Simulation summary

Q: What does HSE06 with spin–orbit coupling give for the gallium antimonide/In$_{0.1875}$Al$_{0.8125}$As$_{0.1875}$Sb$_{0.8125}$ heterojunction, (001) orientation, at the in-plane lattice constant of InAs?
A: The conduction-band edge of In$_{0.1875}$Al$_{0.8125}$As$_{0.1875}$Sb$_{0.8125}$ above that of GaSb is 0.392 eV, the valence-band edge of GaSb above that of In$_{0.1875}$Al$_{0.8125}$As$_{0.1875}$Sb$_{0.8125}$ is 0.422 eV, the calculated band gap E$_{g}$ of GaSb is 0.610 eV and the calculated band gap E$_{g}$ of In$_{0.1875}$Al$_{0.8125}$As$_{0.1875}$Sb$_{0.8125}$ is 1.424 eV.